Computed values

According to DD-RSH-CAM with spin-orbit coupling, Cs₂HfO₃ in Cmcm, orthorhombic has a calculated minimum direct energy gap less the fundamental gap with the dielectric-dependent range-separated hybrid DD-RSH-CAM of 0.02 eV.

According to DD-RSH-CAM with spin-orbit coupling, HgZn₃Se₄ in P4̄3m, cubic has a calculated minimum direct energy gap less the fundamental gap with the dielectric-dependent range-separated hybrid DD-RSH-CAM of 0.00 eV.

According to DD-RSH-CAM with spin-orbit coupling, NaLaMgWO6 in C2/m has a calculated minimum direct energy gap less the fundamental gap with the dielectric-dependent range-separated hybrid DD-RSH-CAM of 0.05 eV.

At the DD-RSH-CAM with spin-orbit coupling level, double perovskite Ba₂InNbO₆ shows a calculated minimum direct energy gap less the fundamental gap with the dielectric-dependent range-separated hybrid DD-RSH-CAM of 0.06 eV.

At the DD-RSH-CAM with spin-orbit coupling level, BiZnO3 in R3 shows a calculated minimum direct energy gap less the fundamental gap with the dielectric-dependent range-separated hybrid DD-RSH-CAM of 0.85 eV.

At the DD-RSH-CAM with spin-orbit coupling level, InAsSe in Pnma shows a calculated minimum direct energy gap less the fundamental gap with the dielectric-dependent range-separated hybrid DD-RSH-CAM of 0.01 eV.

According to DD-RSH-CAM with spin-orbit coupling, Ag2ZnSiTeSe3 in Cm has a calculated minimum direct energy gap less the fundamental gap with the dielectric-dependent range-separated hybrid DD-RSH-CAM of 0.03 eV.

At the DD-RSH-CAM level, AlCl₃ in C2/m, monoclinic shows a calculated minimum direct energy gap less the fundamental gap with the dielectric-dependent range-separated hybrid DD-RSH-CAM of 0.06 eV.

At the DD-RSH-CAM level, Sc₂O₃ in R3̄c, rhombohedral shows a calculated minimum direct energy gap less the fundamental gap with the dielectric-dependent range-separated hybrid DD-RSH-CAM of 0.17 eV.

According to DD-RSH-CAM, Al2CS in R-3m has a calculated minimum direct energy gap less the fundamental gap with the dielectric-dependent range-separated hybrid DD-RSH-CAM of 0.70 eV.

According to DD-RSH-CAM with spin-orbit coupling, Mg₃SeS₂ in P3̄m1, trigonal has a calculated minimum direct energy gap less the fundamental gap with the dielectric-dependent range-separated hybrid DD-RSH-CAM of 0.87 eV.

At the DD-RSH-CAM with spin-orbit coupling level, monoclinic LaTaO₄ shows a calculated minimum direct energy gap less the fundamental gap with the dielectric-dependent range-separated hybrid DD-RSH-CAM of 0.09 eV.

At the DD-RSH-CAM with spin-orbit coupling level, LaSbO4 in P21/c shows a calculated minimum direct energy gap less the fundamental gap with the dielectric-dependent range-separated hybrid DD-RSH-CAM of 0.20 eV.

At the DD-RSH-CAM with spin-orbit coupling level, Na2AgSc3Se6 in P-31m shows a calculated minimum direct energy gap less the fundamental gap with the dielectric-dependent range-separated hybrid DD-RSH-CAM of 0.73 eV.

According to DD-RSH-CAM with spin-orbit coupling, Ba₃Sr₄O₇ in Immm, orthorhombic has a calculated minimum direct energy gap less the fundamental gap with the dielectric-dependent range-separated hybrid DD-RSH-CAM of 0.02 eV.

At the DD-RSH-CAM with spin-orbit coupling level, Sb₄Se₃S₃ in P2₁/m, monoclinic shows a calculated minimum direct energy gap less the fundamental gap with the dielectric-dependent range-separated hybrid DD-RSH-CAM of 0.11 eV.

According to DD-RSH-CAM with spin-orbit coupling, SrHgS₂ in R3̄m, rhombohedral has a calculated minimum direct energy gap less the fundamental gap with the dielectric-dependent range-separated hybrid DD-RSH-CAM of 0.64 eV.

At the DD-RSH-CAM with spin-orbit coupling level, Ag₃TaSe₄ in P4̄3m, cubic shows a calculated minimum direct energy gap less the fundamental gap with the dielectric-dependent range-separated hybrid DD-RSH-CAM of 0.48 eV.

At the DD-RSH-CAM with spin-orbit coupling level, Ca₃TeO₆ in P2₁/c, monoclinic shows a calculated minimum direct energy gap less the fundamental gap with the dielectric-dependent range-separated hybrid DD-RSH-CAM of 0.30 eV.

At the DD-RSH-CAM with spin-orbit coupling level, CdZn₄Se₅ in I4̄m2, tetragonal shows a calculated minimum direct energy gap less the fundamental gap with the dielectric-dependent range-separated hybrid DD-RSH-CAM of 0.00 eV.

At the DD-RSH-CAM with spin-orbit coupling level, Sc₂MoO₆ in P4₂/mnm, tetragonal shows a calculated minimum direct energy gap less the fundamental gap with the dielectric-dependent range-separated hybrid DD-RSH-CAM of 0.00 eV.

According to DD-RSH-CAM with spin-orbit coupling, Ga3AlN4 in Cm has a calculated minimum direct energy gap less the fundamental gap with the dielectric-dependent range-separated hybrid DD-RSH-CAM of 0.00 eV.

According to DD-RSH-CAM with spin-orbit coupling, LaIn₃S₆ in P2₁/m, monoclinic has a calculated minimum direct energy gap less the fundamental gap with the dielectric-dependent range-separated hybrid DD-RSH-CAM of 0.05 eV.

According to DD-RSH-CAM with spin-orbit coupling, RbAlS₃ in Cc, monoclinic has a calculated minimum direct energy gap less the fundamental gap with the dielectric-dependent range-separated hybrid DD-RSH-CAM of 0.10 eV.